DFT results

HgInPTe [R3m] by PBEsol => energy of formation -0.13 eV per atom
Li2CdGeS2Te2 [Fmm2] by r2SCAN => energy of formation -0.77 eV per atom
MoAlB4 [P6/mmm] by OFR2 => energy of formation -0.15 eV per atom
Sc6Os3RuAu2 [I4mm] by r2SCAN+SOC => energy of formation -0.68 eV per atom
Ti2TaMo3 [Cmm2] by PBEsol => energy of formation -0.05 eV per atom
Na4Se3S [P3m1] by PBEsol => energy of formation -0.81 eV per atom
Ti4GaC2S [P-6m2] by PBEsol => energy of formation -1.12 eV per atom
RbLiCu2Br4 [I222] by PET-OMAD-S (machine-learned potential) => energy of formation -1.02 eV per atom
B2 CoFe [Pm-3m] by HSE06 => energy of formation -0.45 eV per atom
KMgZnBO3Br2 [R3] by r2SCAN+D3(BJ) (remark: doubtful: it includes the strain energy of another functional's geometry) => energy of formation -2.26 eV per atom
Co2Ni4In2BC [I4/mmm] by optB86b-vdW (remark: doubtful: it includes the strain energy of another functional's geometry) => energy of formation -0.12 eV per atom
NaCaHgSb [F-43m] by PBEsol => energy of formation -0.65 eV per atom
HfZrTiTe6 [P3m1] by HSE06 (remark: doubtful: it includes the strain energy of another functional's geometry) => energy of formation -0.96 eV per atom
Sr2Ga2Si2PN5 [P1] by r2SCAN+SOC => energy of formation -0.94 eV per atom
LaInO [P4/nmm] by r2SCAN => energy of formation -2.28 eV per atom
NbWTiO9 [P3m1] by PBEsol (remark: doubtful: the cell isn't fully relaxed) => energy of formation -2.01 eV per atom